compound; symmetry; system; functional; result
tetragonal BaIn2Se4; #125; gap: HSE06, wavelength: 589, thickness: 500; an independent-particle absorption spectrum (r²SCAN, shifted to HSE06's gap); "calculated absorption onset offset E_onset − E_g 0.39 eV; spread of the absorption onset energy E_onset between polarisations 0.16 eV; absorption coefficient at 589 nm 0.00 per μm; theoretical maximum solar cell efficiency for a film 500 nm thick 5.1 %; RI at 589 nm 2.56; birefringence at a wavelength of 589 nm 0.211"
orthorhombic ZrSnSe3; #62; gap: HSE06, wavelength: 589, thickness: 500; an independent-particle absorption spectrum (r²SCAN+rVV10, shifted to HSE06's gap); "calculated absorption onset offset E_onset − E_g 0.21 eV; RI at 589 nm 3.97; birefringence at a wavelength of 589 nm 0.645"
rhombohedral KPd3Br7; #146; gap: HSE06, wavelength: 589, thickness: 500; an independent-particle absorption spectrum (r²SCAN+rVV10, shifted to HSE06's gap); "calculated absorption onset offset E_onset − E_g 0.10 eV; spread of the absorption onset energy E_onset between polarisations 0.01 eV; absorption coefficient at 589 nm 0.00 per μm; theoretical maximum solar cell efficiency for a film 500 nm thick 18.5 %; RI at 589 nm 3.30; birefringence at a wavelength of 589 nm 0.529"
monoclinic BiMnO3; #15; gap: HSE06, wavelength: 589, thickness: 500; an independent-particle absorption spectrum (r²SCAN+U, shifted to HSE06's gap); "calculated absorption onset offset E_onset − E_g 0.08 eV; RI at 589 nm 2.98; birefringence at a wavelength of 589 nm 0.289"